First-principles data

- K2ZnP4O12 (No. 9): r2SCAN maximum thickness-shear-mode (TSM) coupling coefficient k² 1.7 %, maximum e31,f of a clamped film 0.23 C/m², largest piezoelectric energy harvesting (PEH) figure of merit 0.78 GPa
- SrAl2O4 (No. 5): r2SCAN maximum thickness-shear-mode (TSM) coupling coefficient k² 7.2 %, maximum e31,f of a clamped film 0.46 C/m², largest piezoelectric energy harvesting (PEH) figure of merit 2.0 GPa
- Nb2Ru3Ge2 (No. 160): r2SCAN maximum thickness-shear-mode (TSM) coupling coefficient k² 0.4 %, maximum e31,f of a clamped film 0.75 C/m², largest piezoelectric energy harvesting (PEH) figure of merit 1.1 GPa
- Sr3B6O11F2 (No. 4): r2SCAN maximum thickness-shear-mode (TSM) coupling coefficient k² 1.9 %, maximum e31,f of a clamped film 0.29 C/m², largest piezoelectric energy harvesting (PEH) figure of merit 1.2 GPa
- InP3O9 (No. 9): r2SCAN maximum thickness-shear-mode (TSM) coupling coefficient k² 2.7 %, maximum e31,f of a clamped film 0.28 C/m², largest piezoelectric energy harvesting (PEH) figure of merit 1.5 GPa
- SnGe2Se3 (No. 156): r2SCAN+rVV10 and r2SCAN maximum thickness-shear-mode (TSM) coupling coefficient k² 39.1 %, maximum e31,f of a clamped film 4.81 C/m², largest piezoelectric energy harvesting (PEH) figure of merit 16.7 GPa
- ordered PbZr0.75Ti0.25O3 (No. 6): r2SCAN maximum thickness-shear-mode (TSM) coupling coefficient k² 52.2 %, maximum e31,f of a clamped film 6.47 C/m², largest piezoelectric energy harvesting (PEH) figure of merit 57.4 GPa
- wurtzite BeSe (No. 186): r2SCAN maximum thickness-shear-mode (TSM) coupling coefficient k² 0.8 %, maximum e31,f of a clamped film 0.21 C/m², largest piezoelectric energy harvesting (PEH) figure of merit 0.68 GPa
- SmCrO4 (No. 98): r2SCAN+U and HSE06 maximum thickness-shear-mode (TSM) coupling coefficient k² 0.2 %, maximum e31,f of a clamped film 0.16 C/m², largest piezoelectric energy harvesting (PEH) figure of merit 0.28 GPa
- YAgSe2 (P-421m): r2SCAN maximum thickness-shear-mode (TSM) coupling coefficient k² 0.8 %, maximum e31,f of a clamped film 0.45 C/m², largest piezoelectric energy harvesting (PEH) figure of merit 1.4 GPa
- Sn2GeSi (I-42d): r2SCAN maximum thickness-shear-mode (TSM) coupling coefficient k² 0.0 %, maximum e31,f of a clamped film 0.03 C/m², largest piezoelectric energy harvesting (PEH) figure of merit 0.01 GPa
- CIPS (CuInP2S6): r2SCAN+rVV10 and r2SCAN maximum thickness-shear-mode (TSM) coupling coefficient k² 3.6 %, maximum e31,f of a clamped film 0.21 C/m², largest piezoelectric energy harvesting (PEH) figure of merit 0.5 GPa